Computed values

DD-PBE0 on HSE06 geometries gives the nitrogen–scandium complex (N_O–Sc_Zr) in monoclinic ZrO2 in P2_1/c, monoclinic (charge +1, spin 1/2, on the O site with 3 Zr at a mean 2.09 Å, about C1 symmetry, nucleus: Zr with 6 O at 2.06 to 2.27 Å and 1 N at 2.25 Å, 2.25 Å from the atom with the most spin) a ⁹¹Zr quadrupole coupling constant C_Q of 20.8 MHz and an integrated spin magnetization in the atom's Voronoi volume of -0.004 electrons.